compound	space group	method	remark	result
Sn₃Au₈Sr₃	#58	r²SCAN	-	plasma frequency anisotropy ωp,mid/ωp,max along the principal axes 0.66; solar absorptance of a flat surface 38 %; luminous transmittance in daylight (10 nm film) 26 %; −ε1/ε2 at 633 nm 0.34; power reflection coefficient at 633 nm 61 %; reflectance contrast between polarisations at 633 nm 8 points
Hg₂Ge₂As₃P	#5	r2SCAN+rVV10	only rough, in a semimetal	plasma frequency anisotropy ωp,mid/ωp,max along the principal axes 0.63
IrLa₄Se₃	#65	r²SCAN	-	plasma frequency anisotropy ωp,mid/ωp,max along the principal axes 0.93; solar absorptance of a flat surface 63 %; luminous transmittance in daylight (10 nm film) 61 %; −ε1/ε2 at 633 nm 0.00; power reflection coefficient at 633 nm 21 %; reflectance contrast between polarisations at 633 nm 3 points
Al₃CuNb₂	#166	r2SCAN+rVV10	-	plasma frequency anisotropy ωp,mid/ωp,max along the principal axes 0.89; solar absorptance of a flat surface 44 %; luminous transmittance in daylight (10 nm film) 20 %; −ε1/ε2 at 633 nm 0.00; power reflection coefficient at 633 nm 54 %; reflectance contrast between polarisations at 633 nm 5 points